Within HSE06@PBE, AlAsInP (11-20) (No. 160) (4.1 Å thick layer) is found to have a calculated band gap of 2.63 eV.